(010)-oriented PdSn surface [No. 62], film thickness 7.9 Å by r2SCAN -> WF 4.36 eV
TaSe2, neutral V_Se in a sheet, 36-site supercell by r2SCAN (remark: doubtful) -> WF 4.84 eV
(010)-oriented MoMn surface [No. 65], film thickness 8.5 Å by PBE -> WF 4.23 eV
rutile WO2 [P42/mnm], (100) surface, 12.5 Å film by AM05 -> WF 5.79 eV; vs observed: WO2 (P21/c): work function 4.95 eV
CeMn2Ge2 [I4/mmm], (100) surface, 3.9 Å film by PBEsol (remark: doubtful) -> WF 4.11 eV
rutile VO2 [P42/mnm], (001) surface, 7.0 Å film by PBEsol -> WF 4.78 eV; vs observed: VO2 (P21/c): work function 4.81 eV
(110)-oriented Ti4CN3 surface [No. 123], film thickness 8.5 Å by r2SCAN -> WF 3.03 eV
AuGaS2 [No. 160], 2D slab, 2-layer by revPBE+D3(BJ) (remark: doubtful) -> WF 4.21 eV
(001)-oriented PtGe2 surface [No. 58], film thickness 5.8 Å by PBEsol -> WF 4.69 eV
(110)-oriented Fe3NiB2 surface [No. 42], film thickness 7.2 Å by PBEsol -> WF 4.52 eV
(0001)-oriented TiGe surface [No. 194], film thickness 10.1 Å by LDA -> WF 4.66 eV
(11-20)-oriented Si2CGe surface [No. 160], film thickness 6.7 Å by PBEsol -> WF 4.55 eV
(110)-oriented orthorhombic Sr2Ge surface [No. 62], film thickness 8.8 Å by PBE+D3(BJ) -> WF 1.48 eV
Sb2Te3, neutral Te_Sb in a sheet, 35-site supercell by HSE06 (remark: doubtful) -> WF 4.41 eV
FeB-type TiSi [Pnma], (001) surface, 10.0 Å film by PBEsol -> WF 4.13 eV
(0001)-oriented WMo2 surface [No. 164], film thickness 13.6 Å by r2SCAN -> WF 4.09 eV
CoAl2 [I4/mmm], (001) surface, 16.6 Å film by PBE -> WF 3.01 eV
(010)-oriented TiW surface [No. 65], film thickness 6.8 Å by r2SCAN -> WF 4.74 eV
TaPO [P21/c], (010) surface, 11.4 Å film by r2SCAN -> WF 4.62 eV
YS, (001) thin film, thickness ~11 Å, Gd replacing the outermost Y atoms by HSE06 (remark: doubtful: this k-mesh is coarse for a metal) -> WF 1.92 eV
PdSeS [Pca21], (010) surface, 17.6 Å film by PBE -> WF 4.33 eV
CoHf, (110) thin film, thickness ~9 Å, Sn replacing the outermost Hf atoms by PBE -> WF 4.48 eV
Ru2GeSi [P21], (100) surface, 4.8 Å film by PBE -> WF 4.53 eV
NbMoS4 [C2/m], sheet, 2 layers by r2SCAN+rVV10 -> WF 6.23 eV